Computed values

Formula & Space group & Case & Method & Result \\
\hline
4H-carborundum & - & B_C–Si_C pair, 4H structure, complex on a C k-site and a second C k-site, net charge 0, spin state S = 1/2, approximate point group C1 & PBEsol on HSE06 geometries & net spin on all the B atoms 0.19 electrons; net spin on all the C atoms 0.32 electrons; net spin on all the Si atoms 0.48 electrons \\
BN (boron nitride) & F-43m & O_N–Va_B pair, q = -1, S = 1/2, approximate Cs symmetry & r2SCAN on HSE06 geometries & net spin on all the B atoms -0.02 electrons; net spin on all the N atoms 1.02 electrons; net spin on all the O atoms 0.00 electrons \\
C & Fd-3m & B on C's site next to Si on C's site, charge 0, spin 1/2, about C3v symmetry & r2SCAN on HSE06 geometries & net spin on all the B atoms 0.29 electrons; net spin on all the C atoms 0.54 electrons; net spin on all the Si atoms 0.17 electrons \\